{"compound": "WTaS3Se", "space_group": "R3m", "method": "r2SCAN+D3(BJ)", "calculated band gap [eV]": 0.0}